Mo4TaN4 (I4/m, no. 87) by r2SCAN+SOC -> density of states within about 0.2 eV of the Fermi energy 0.286 states/eV per atom
MoRu2RhAl2 (P4mm, no. 99) by PET-OMat-S (machine-learned potential) -> B0 216 GPa
Hg3GeO4 (P1, no. 1), biaxial ε∥ = +1.5%, (100) plane by DFT (LDA) -> conduction-band effective mass 0.62 m0
Cr4AgZnSe8 (F-43m) by DFT (LDA) -> net magnetization 0.8 Bohr magnetons per atom
Li3Cu3P2S8 (P1, no. 1) by DFT-HSE06 -> mean atomic volume 18 A^3/atom
BaAg2IrF8 (P2/m, no. 10) by SevenNet-0 (machine-learned potential) -> wavenumber of the lowest-lying optical phonon at the Brillouin zone centre (negative if imaginary) 34.10 cm^-1
scheelite CaWO4 by HSE06@PBE -> calculated band gap 5.9 eV
CsTaF6 (R-3m, no. 166), lattice fixed to that of RbTaF6 by DD-r2SCANH -> calculated band gap 12.1 eV
PtZn8 (I4/mmm), -1% biaxial strain in the (001) plane by MACE-MPA-0 (machine-learned potential) -> E_strain 1.023 meV per atom, average in-plane stress (tensile positive) -1.162 GPa
Cd3Zn2Se3Te2 (Cm, no. 8) by vdW-DF-cx -> calculated band gap 0.5 eV
Sr2HfMoO6 (Fm-3m, no. 225), lattice fixed to that of Ba2HfMoO6 by AM05 (remark: doubtful: the cells may be in different spin or electronic states, so their differences needn't come from the stated change) -> density of states within about 0.2 eV of the Fermi energy 0.431 states/eV per atom
LaMnIn5 (P4/mmm, no. 123), biaxial ε∥ = +1%, (100) plane by AM05 -> net magnetization 0.4 Bohr magnetons per atom
C6H15Cl3CuN2O (Pna2_1, no. 33) by rVV10 (remark: without LO-TO splitting) -> highest-frequency Γ mode without LO–TO splitting 3244 cm^-1
CoNiAl2 (P4/mmm) by DFT-r2SCAN -> ρ 6.191 g/cc, ⟨dNN⟩ 2.458 Å, lattice parameter a 2.821 Å, c-axis length 5.785 Å, average nearest-neighbor distance at the 8-coordinate Co site 2.452 Å
Pd by MEAM (force field) (remark: doubtful: the differences between the cells may be largely numerical noise or rounding) -> B0 196 GPa; vs observed: bulk modulus 176 GPa (polycrystal)
Sr4TeSe3 (I4/mmm) by DFT-HSE06 -> E_form -2.2 eV atom⁻¹
TiNiZn4Cd2 (P4/mmm, no. 123), lattice fixed to that of MnNiZn4Cd2 by DFT-PBEsol -> density of states within about 0.2 eV of the Fermi energy 0.380 states/eV per atom
NiSe2 (P-3m1, no. 164) by DFT-HSE06 -> density of states within about 0.2 eV of the Fermi energy 0.356 states/eV per atom, ⟨vF⟩ 5.026 10⁵ m/s
K2NiH4 (I4/mmm, no. 139) by PET-OMat-S (machine-learned potential) (remark: without LO-TO splitting) -> highest-frequency Γ mode without LO–TO splitting 1773 cm^-1
Pt12In2AlGa (I4/mmm) by DFT-PBEsol -> mean atomic volume 15 A^3/atom
MnCr6Al6 (Immm, no. 71) by DFT (LDA) (remark: doubtful) -> net magnetization 0.2 Bohr magnetons per atom
Ru2CoPt4Al (P4/mmm, no. 123), lattice fixed to that of Ru2CoPt4Cu by PBEsol+DMFT -> largest persistent d-electron local moment in the paramagnet 1.212 μ_B, maximum instantaneous local moment of a d shell 1.780 μ_B, quasiparticle mass enhancement 1.868
CoNiPt2 (P-6m2, no. 187) by MACE-MPA-0 (machine-learned potential) -> B0 219 GPa
LuVNO (P4/mmm, no. 123), biaxial ε∥ = +1.5%, (001) plane by DFT-PBEsol -> net magnetization 0.0 Bohr magnetons per atom
Mn6ZnSnN2 (P4/mmm, no. 123), +3% [100] uniaxial strain by DFT-r2SCAN -> net magnetization 2.1 Bohr magnetons per atom
C2H5N7O4 (P2_1/c, no. 14), 1.5 GPa by HSE06+D3(BJ) (remark: without LO-TO splitting) -> highest-frequency Γ mode without LO–TO splitting 3466 cm^-1
Na2ScPSe2S2 (P2/m) by DFT-HSE06 -> ρ 3.427 g/cc, ⟨dNN⟩ 2.638 Å, lattice parameter a 6.564 Å, cell parameter along the b axis 3.763 Å, c-axis length 7.066 Å, lattice angle β of the conventional cell 107.2 deg
Hf3NbO8 (Cmmm, no. 65), -2% [001] uniaxial strain by r2SCAN+D3(BJ)-ATM (remark: doubtful: a missing or small moment may come from starting with too little spin, or none) -> density of states within about 0.4 eV of the Fermi energy 0.407 states/eV per atom
CoCl3 (C2/m, no. 12) by DFT-HSE06 -> energy at which optical absorption first reaches 10 per micrometre 3.352 eV, optical reflectance for 589 nm light 16.75 %, n(589 nm) 2.386, extinction coefficient k at 589 nm 0.000, n(193 nm) 1.231, extinction coefficient k at 193 nm 0.860
C10H12N2 (P2_1/c, no. 14) by r2SCAN+rVV10 -> conduction-band effective mass 1.39 m0
Sc2SeTe2 (R-3m, no. 166), biaxial ε∥ = +1.6%, (0001) plane by r2SCAN+rVV10 -> calculated min. direct gap 1.304 eV
TiMnSb (P4/nmm, no. 129) by DFT-r2SCAN -> lattice parameter a 4.122 Å, c-axis length 6.059 Å, ρ 7.244 g/cc, ⟨dNN⟩ 2.567 Å, shortest bond length from Sb to its first coordination sphere 2.630 Å, distance from antimony to the furthest atom in its first coordination sphere 3.110 Å